Calculated properties

## restructured amorphous InGaZnO4 bearing OH groups, of which 1.7 per nm² have been replaced with fluorine, 1.16 nm² cell
RPBE//r²SCAN+rVV10 results
remark: one patch of a glass that a learned potential made
shift of the vacuum level from the unmodified surface, relative to the potential deep in the slab: 0.51 eV

## fluorinated MgO(111) with 13.1 bridging F atoms per nm², in which 3.3 O atoms per nm² are then each replaced by 2 F, 0.92 nm² cell
HSE06//r²SCAN+rVV10 results
remark: a rebuilt layer, which a real surface needn't reach
shift of the vacuum level from the unmodified surface, relative to the potential deep in the slab: -0.18 eV

## clean (101) surface of anatase TiO2 with 5.2 O nm⁻² exchanged for Br at a ratio of 2 Br per O, 1.16 nm² cell
HSE06//r²SCAN+rVV10 results
remark: a rebuilt layer, which a real surface needn't reach
shift of the vacuum level from the unmodified surface, relative to the potential deep in the slab: 1.32 eV

## silicon (111), monolayer hydrogen-terminated (one H per top Si atom), after 2.6 H per nm² are replaced by bromine, 1.15 nm² cell
RPBE//r²SCAN+rVV10 results
remark: r2SCAN+rVV10 missed its lab check on level shifts
shift of the vacuum level from the unmodified surface, relative to the potential deep in the slab: 0.47 eV

## rearranged form of amorphous Si3N4 with F and NH, after replacing 5.2 N per nm² by 3 F each, 1.16 nm² cell
rev-vdW-DF2//r²SCAN+rVV10 results
remark: a rebuilt layer, which a real surface needn't reach; one patch of a glass that a learned potential made
shift of the vacuum level from the unmodified surface, relative to the potential deep in the slab: 1.28 eV

## Br-substituted m-ZrO2(-111), initially bare, with 5.3 O per nm² removed and 2 Br added for each, 1.33 nm² cell
r²SCAN+rVV10 results
remark: a rebuilt layer, which a real surface needn't reach
shift of the vacuum level from the unmodified surface, relative to the potential deep in the slab: 1.95 eV

## hydroxylated rutile SnO2(110), with 4.7 terminal OH and 4.7 bridging OH per nm², after replacing 4.7 OH per nm² by Cl, 1.29 nm² cell
RPBE//r²SCAN+rVV10 results
remark: sensitive to the slab's thickness
shift of the vacuum level from the unmodified surface, relative to the potential deep in the slab: 0.82 eV

## Cl-substituted m-HfO2(-111), initially bare, with 3.1 O per nm² removed and 2 Cl added for each, 1.31 nm² cell
RPBE//r²SCAN+rVV10 results
shift of the vacuum level from the unmodified surface, relative to the potential deep in the slab: 1.16 eV

## HCl/AlN(10-10) (4.3 molecules nm⁻² adsorbed on the clean surface), 0.93 nm² cell
r²SCAN+rVV10 results
shift of the vacuum level from the unmodified surface, relative to the potential deep in the slab: 1.67 eV

## hydroxylated bixbyite In2O3(111), with 3.4 bridging OH per nm², after replacing 2.3 OH per nm² by Cl, 1.78 nm² cell
r²SCAN+rVV10 results
shift of the vacuum level from the unmodified surface, relative to the potential deep in the slab: 1.30 eV

## initially adsorbate-free β-Ga2O3(010) surface in a rearranged configuration, carrying adsorbed H at 14.6/nm², 1.37 nm² cell
r²SCAN+rVV10 results
remark: a rebuilt layer, which a real surface needn't reach
shift of the vacuum level from the unmodified surface, relative to the potential deep in the slab: -1.91 eV

## hydroxylated α-Al2O3(0001), with 15.3 bridging OH per nm², after adsorbing 4.4 HF per nm², 1.37 nm² cell
rev-vdW-DF2//r²SCAN+rVV10 results
remark: a rebuilt layer, which a real surface needn't reach
shift of the vacuum level from the unmodified surface, relative to the potential deep in the slab: 1.27 eV

## Ge(100) slab with HF uptake of 0.8 molecules per square nanometre, built from the bare p(2×2) surface with buckled dimers, 1.28 nm² cell
RPBE//r²SCAN+rVV10 results
remark: r2SCAN+rVV10 missed its lab check on level shifts
shift of the vacuum level from the unmodified surface, relative to the potential deep in the slab: 0.29 eV

## restructured amorphous SiO2 bearing OH groups, of which 4.1 per nm² have been replaced with chlorine, 1.45 nm² cell
r²SCAN+rVV10 results
remark: a rebuilt layer, which a real surface needn't reach; one patch of a glass that a learned potential made
shift of the vacuum level from the unmodified surface, relative to the potential deep in the slab: 0.65 eV

## Si0.5Ge0.5(100)-(2×1) with one H on each dimer atom, after exchanging 3.3 H per nm² for I, 1.23 nm² cell
r²SCAN+rVV10 results
remark: one random arrangement of the alloy; this method missed its lab check on level shifts
shift of the vacuum level from the unmodified surface, relative to the potential deep in the slab: 0.80 eV

## restructured hydroxylated hexagonal La2O3(0001) carrying OH, following ligand exchange of 5.0 OH nm⁻² for Cl, 1.20 nm² cell
rev-vdW-DF2//r²SCAN+rVV10 results
remark: a rebuilt layer, which a real surface needn't reach
shift of the vacuum level from the unmodified surface, relative to the potential deep in the slab: 2.07 eV

## monolayer MoS2, after adsorbing 5.7 F per nm², 1.40 nm² cell
r²SCAN+rVV10 results
remark: a rebuilt layer, which a real surface needn't reach; its electronic state is in doubt
shift of the vacuum level from the unmodified surface, relative to the potential deep in the slab: 0.59 eV

## 4H-SiC(0001) with 1 ML of OH atop Si, after OH-to-Cl exchange at 6.1 sites per nm², 0.98 nm² cell
r²SCAN+rVV10 results
remark: on the hexagonally stacked one of this polytype's two terraces; the starting surface has a lower form; this method missed its lab check on level shifts
shift of the vacuum level from the unmodified surface, relative to the potential deep in the slab: 0.77 eV

## bixbyite Y2O3(111) with 3.1 bridging OH nm⁻², after Cl substitution of 1.0 OH nm⁻², 1.94 nm² cell
RPBE//r²SCAN+rVV10 results
shift of the vacuum level from the unmodified surface, relative to the potential deep in the slab: 0.67 eV

## OH/H2O-terminated GaN(0001) (3:1, one ligand on every top Ga) after HF adsorption at 1.0 nm⁻², 1.05 nm² cell
r²SCAN+rVV10 results
remark: the polar slab has an unscreened field; the starting surface has a lower form
shift of the vacuum level from the unmodified surface, relative to the potential deep in the slab: 0.11 eV

## originally bare (10-10) face of wurtzite-type ZnO after uptake of 4.5 HBr molecules per square nanometer, 1.34 nm² cell
rev-vdW-DF2//r²SCAN+rVV10 results
shift of the vacuum level from the unmodified surface, relative to the potential deep in the slab: 0.89 eV